Computed values

Q: What does r²SCAN give for monoclinic BaAgAuF₆ in #5?
A: The computed band gap is 0.70 eV.

Q: What does HISS give for stannite Cu₂HgSnSe₄?
A: The computed band gap is 0.66 eV.
When it is measured, the band gap is 0.17 eV (stannite, 300 K, direct).

Task: estimate the optB86b-vdW result for SrCu2O2 in I41/amd (+2% uniaxial strain along [001], other dimensions held).
Answer: computed band gap 1.77 eV
When SrCu2O2 (I41/amd) is measured, the band gap is 3.2 eV (p-type).

Task: estimate the BLYP result for AgTaSe3 in Cmcm.
Answer: computed band gap 0.00 eV